According to r2SCAN, MgScPdNi (F-43m, No. 216) has a lattice constant a of 6.326 Å.